intermetallic WPt<sub>5</sub>Zn<sub>4</sub> (110) surface [P4/mmm], 3.9 Å thick film / r2SCAN / work function Φ 4.88 eV
GeInTe<sub>3</sub>, P on the Te site in a sheet, doped with 4.17% phosphorus / r2SCAN / work function Φ 5.55 eV
intermetallic ThAu<sub>2</sub>In (110) surface [Fm-3m], 10.0 Å thick film / r2SCAN / work function Φ 3.93 eV
intermetallic Pt<sub>3</sub>Ni<sub>4</sub> (010) surface [Immm], 3.6 Å thick film / WC / work function Φ 4.90 eV
Cl<sub>2</sub>CuFK (100) surface [I4/mcm], 7.0 Å thick film / r2SCAN / work function Φ 6.56 eV
intermetallic RhAg<sub>3</sub>Zn<sub>4</sub> (110) surface [P4/mmm], 4.3 Å thick film / HISS / work function Φ 4.36 eV
Hf2TaSSe5, neutral Se vacancy (site 1 of 5) in a sheet, 27-atom cell / r²SCAN+D3(BJ)+SOC / work function Φ 4.93 eV
intermetallic CaZnGa<sub>3</sub>, slab cut parallel to the (100) plane, t ≈ 8 Å, outermost Ca atoms replaced with Sr / r2SCAN / work function Φ 3.75 eV